Simulation summary

hydrogen interstitial (H_i) in amorphous In-Sn oxide with In:Sn = 9:1 (charge -1, hydroxyl O bonded to In at 2.20, 2.22 and 2.42 Å, next O at 2.65 Å from H) was studied in r²SCAN (remark: a learned potential made the glass; this method's wavenumbers just missed their lab check), where its harmonic vibrational frequency of the O-H stretch equals 3574 cm⁻¹, its r(O–H) equals 0.972 angstrom and its Bader net charge on hydrogen equals 0.53 e.